DFT results

GaInNSb in #25
functional: MS2
formation enthalpy: 0.09 eV per atom